Computed values

compound, symmetry, theory, remark, result
Ta2Sr3Li6O11, Pmma, r2SCAN, -, highest phonon frequency 832 cm-1; highest longitudinal phonon frequency at gamma 825 cm-1; mean phonon frequency 353 cm-1; Debye temperature of the mean phonon frequency 677 K; widest phonon gap 41 cm-1; zero point energy 65.6 meV/atom
Cr2O5P, C2/c, r2SCAN+U, -, highest phonon frequency 1173 cm-1; highest longitudinal phonon frequency at gamma 1170 cm-1; mean phonon frequency 468 cm-1; Debye temperature of the mean phonon frequency 899 K; widest phonon gap 306 cm-1; zero point energy 87.1 meV/atom
calcium iridate (CaIrO3), Cmcm, r2SCAN, "may be too low, without LO-TO splitting", highest phonon frequency 675 cm-1
BiZnSr2P, P2_1/m, r2SCAN+rVV10, -, highest phonon frequency 386 cm-1; highest longitudinal phonon frequency at gamma 386 cm-1; mean phonon frequency 132 cm-1; Debye temperature of the mean phonon frequency 252 K; widest phonon gap 104 cm-1; zero point energy 24.5 meV/atom
MgNaBO3, C2/c, r2SCAN, -, highest phonon frequency 1415 cm-1; highest longitudinal phonon frequency at gamma 1411 cm-1; mean phonon frequency 478 cm-1; Debye temperature of the mean phonon frequency 916 K; widest phonon gap 233 cm-1; zero point energy 88.8 meV/atom
skutterudite rhodium triphosphide, -, r2SCAN, "may be too low, without LO-TO splitting", highest phonon frequency 483 cm-1
NaCaSiO4H, P2_1, r2SCAN, -, highest phonon frequency 2645 cm-1; highest longitudinal phonon frequency at gamma 2645 cm-1; mean phonon frequency 553 cm-1; Debye temperature of the mean phonon frequency 1060 K; widest phonon gap 1092 cm-1; zero point energy 102.8 meV/atom
zirconium(IV) selenide (ZrSe2), P6_3mc, r2SCAN+rVV10, -, highest phonon frequency 263 cm-1; mean phonon frequency 147 cm-1; Debye temperature of the mean phonon frequency 283 K; widest phonon gap 0 cm-1; zero point energy 27.4 meV/atom; isochoric specific heat at 298 K 0.286 J/(g K)
AgCuPSe4, I-4, r2SCAN+rVV10, -, highest phonon frequency 423 cm-1; mean phonon frequency 160 cm-1; Debye temperature of the mean phonon frequency 306 K; widest phonon gap 132 cm-1; zero point energy 29.7 meV/atom; isochoric specific heat at 298 K 0.314 J/(g K)
OsInBa2O6, Fm-3m, r2SCAN, -, highest phonon frequency 792 cm-1; mean phonon frequency 286 cm-1; Debye temperature of the mean phonon frequency 549 K; widest phonon gap 100 cm-1; zero point energy 53.2 meV/atom; isochoric specific heat at 298 K 0.306 J/(g K)
aluminum orthoniobate (AlNbO4), Pbcn, r2SCAN, -, highest phonon frequency 867 cm-1; highest longitudinal phonon frequency at gamma 860 cm-1; mean phonon frequency 429 cm-1; Debye temperature of the mean phonon frequency 824 K; widest phonon gap 0 cm-1; zero point energy 79.9 meV/atom
rhombohedral cesium trichlorogermanate, R3m, r2SCAN+rVV10, -, highest phonon frequency 304 cm-1; highest longitudinal phonon frequency at gamma 293 cm-1; mean phonon frequency 113 cm-1; Debye temperature of the mean phonon frequency 217 K; widest phonon gap 24 cm-1; zero point energy 21.0 meV/atom
ordered InTe0.5S2.5, P1, r2SCAN+rVV10, -, highest phonon frequency 380 cm-1; highest longitudinal phonon frequency at gamma 380 cm-1; mean phonon frequency 185 cm-1; Debye temperature of the mean phonon frequency 356 K; widest phonon gap 19 cm-1; zero point energy 34.5 meV/atom
Ru2Gd5O12, C2/m, r2SCAN, -, highest phonon frequency 716 cm-1; mean phonon frequency 328 cm-1; Debye temperature of the mean phonon frequency 630 K; widest phonon gap 0 cm-1; zero point energy 61.0 meV/atom; isochoric specific heat at 298 K 0.318 J/(g K)
BaTi6O13, P-1, r2SCAN, -, highest phonon frequency 863 cm-1; highest longitudinal phonon frequency at gamma 863 cm-1; mean phonon frequency 378 cm-1; Debye temperature of the mean phonon frequency 725 K; widest phonon gap 14 cm-1; zero point energy 70.3 meV/atom
Hf5ZnSb3, P63/mcm, r2SCAN, -, highest phonon frequency 219 cm-1; mean phonon frequency 132 cm-1; Debye temperature of the mean phonon frequency 254 K; widest phonon gap 0 cm-1; zero point energy 24.6 meV/atom; isochoric specific heat at 298 K 0.163 J/(g K)